Computed values

Formula; Symmetry; Case; Theory; Remark; ΔEf [eV]
Ti₅Mo₅Ge₃Si₃; #8; neutral Si vacancy (VSi) (next to 1 Ge, 5 Mo and 3 Ti), 32-atom cell, from the pure elements; PBEsol; -; 2.76
Fr₂PtH₄; #139; neutral H vacancy (VH), 28-atom cell, from the pure elements; HSE06; doubtful: it includes the strain energy of another functional's geometry; 1.47
SiBiTe3; -; neutral Si-on-Bi antisite in a sheet, 30-atom cell, from the pure elements; r2SCAN; -; 1.57
Sr₂CaPbS₄; #10; neutral Ca-on-Sr antisite (CaSr) (site 1 of 2), 32-atom cell, from the pure elements; r2SCAN+rVV10; doubtful: it includes the strain energy of another functional's geometry; 0.07
CsLiCd₃O₄; #8; neutral Cd vacancy (VCd) (site 3 of 3), 27-atom cell, from the pure elements; LDA; doubtful: it includes the strain energy of another functional's geometry; 4.48
W2Mo5; I4/mmm; neutral W-on-Mo antisite (next to 8 Mo), 35-atom cell, Mo-rich; HSE06; doubtful: it includes the strain energy of another functional's geometry; -0.03
Ti3Nb3Ir2; R32; neutral Nb-on-Ir antisite, 32-atom cell, from the pure elements; PET-OMat-S (machine-learned potential); -; 2.60
HfPtTe₄; #164; neutral Pt vacancy (VPt), 24-atom cell, from the pure elements; HSE06; doubtful: it includes the strain energy of another functional's geometry; 3.20
Hf₅Ga₂N₃; #166; neutral Ga vacancy (VGa), 40-atom cell, from the pure elements; PBEsol; -; 3.13
Cd₅Se₃Te₂; #119; neutral Se vacancy (VSe) (site 2 of 2), 30-atom cell, from the pure elements; PBEsol; -; 2.64
RuNi6Zn; P4/mmm; neutral Ru-on-Zn antisite, 32-atom cell, from the pure elements; r2SCAN+rVV10; doubtful: it includes the strain energy of another functional's geometry; -0.58
CaPd₂Ag₄; #139; neutral Pd-on-Ag antisite (PdAg), 28-atom cell, from the pure elements; vdW-DF3-opt1; doubtful: it includes the strain energy of another functional's geometry; -0.22
Nb5Ru3; P4/mmm; neutral Nb vacancy (site 3 of 3), 32-atom cell, Ru-rich; PET-OMAD-S (machine-learned potential); -; 1.82
Y₆Ge₂As₃Se; #2; neutral Se-on-Ge antisite (SeGe), 36-atom cell, from the pure elements; PET-MAD-S 1.6 (machine-learned potential); -; -3.43
Sr₂Pt₄NiSi₃; #115; neutral Si vacancy (VSi) (5-fold site), 30-atom cell, from the pure elements; OFR2; doubtful: it includes the strain energy of another functional's geometry; 1.94
Cu4Zn3; I4/mmm; neutral Cu-on-Zn antisite (next to 10 Cu and 4 Zn), 35-atom cell, Zn-rich; r2SCAN; -; 0.44
SrZnBiSb; C2/m; neutral Sr vacancy, 32-atom cell, from the pure elements; SOGGA; doubtful: it includes the strain energy of another functional's geometry; 3.15
Nb4IrPd3Si4; Pm; neutral Si vacancy (site 4 of 4), 24-atom cell, from the pure elements; LDA; doubtful: it includes the strain energy of another functional's geometry; 3.63
Ag₄BiSb; #216; neutral Ag vacancy (VAg), 24-atom cell, from the pure elements; r2SCAN+SOC; doubtful; 0.36
SrGa₂Al₆; #123; neutral Al vacancy (VAl) (site 3 of 3), 36-atom cell, from the pure elements; LDA; doubtful: it includes the strain energy of another functional's geometry; 0.86
Ca₃AuIn₃Ge₂; #157; neutral In vacancy (VIn), 27-atom cell, from the pure elements; PBEsol; -; 1.19
MgGaAlO₄; #12; neutral O vacancy (VO) (next to 1 Al, 1 Ga and 2 Mg), 42-atom cell, from the pure elements; r2SCAN+D3(BJ); doubtful: it includes the strain energy of another functional's geometry; 6.22
Sc₂Ga₂GeO₈; #12; neutral Ge-on-Ga antisite (GeGa), 26-atom cell, from the pure elements; LDA; doubtful: it includes the strain energy of another functional's geometry; 2.40
Sr₃Pd₆Bi₂Sb; #164; neutral Sb-on-Bi antisite (SbBi), 36-atom cell, from the pure elements; HSE06; doubtful: it includes the strain energy of another functional's geometry; -0.27
UFe₄Al₈; #12; neutral Al vacancy (VAl) (12-fold site), 26-atom cell, from the pure elements; r2SCAN; doubtful: it includes the strain energy of another functional's geometry; 2.81
HfZr₄NbN₆; #156; neutral Zr vacancy (VZr) (site 2 of 4), 36-atom cell, from the pure elements; r2SCAN; -; 2.54
NiTeS; -; neutral Ni vacancy in a sheet, 36-atom cell, from the pure elements; r2SCAN; -; 1.14
Sn4S4Se3Te; Pm; neutral Li interstitial, 24-atom cell, from the pure elements; r2SCAN+D3(BJ); -; -1.98
Ag4CuAl3; P2/m; neutral Al vacancy (next to 8 Ag and 4 Al), 32-atom cell, from the pure elements; r2SCAN+D3(BJ)+SOC; doubtful: it includes the strain energy of another functional's geometry; 0.61
B₆P₃AsSb₂; #8; neutral P-on-B antisite (PB) (next to 4 P), 36-atom cell, from the pure elements; HSE06; doubtful: it includes the strain energy of another functional's geometry; 3.02
Ba₂GaNbO₆; #123; neutral Ba vacancy (VBa), 30-atom cell, from the pure elements; PBEsol; -; 8.81
SrNiTeO₆; #149; neutral H at an interstitial site (Hᵢ), 27-atom cell, from the pure elements; r2SCAN; doubtful: it includes the strain energy of another functional's geometry; -0.81